Computed values

Calculations on a wurtzite AlN(0001) capacitor with shorted TaC(110) electrodes (single-domain slab with 8 cation planes, TaC in the NaCl structure strained to fit it, atomically abrupt interfaces) with LDA on r²SCAN+rVV10 geometries (remark: the same calculation in HSE06 missed its lab check; an electrode reconstructed) yield an electron barrier (interface that the polarization points away from) of 2.34 eV, an electron barrier (interface that the polarization points toward) of 2.23 eV, a hole barrier (interface that the polarization points away from) of 1.98 eV and a hole barrier (interface that the polarization points toward) of 2.09 eV. Calculations on a shorted capacitor of tetragonal (P4mm) PbTiO3 (001) between Ni-ended NiAl(001) electrodes (16 cation planes thick, ending in TiO2 below and PbO above, CsCl-type NiAl strained to fit the film, abrupt single-domain model, polarized toward the top interface) with PBEsol on r²SCAN+rVV10 geometries (remark: the same calculation in HSE06 missed its lab check) yield an electron barrier (interface that the polarization points away from) of 0.83 eV, an electron barrier (interface that the polarization points toward) of 0.31 eV, a hole barrier (interface that the polarization points away from) of 0.84 eV and a hole barrier (interface that the polarization points toward) of 1.37 eV.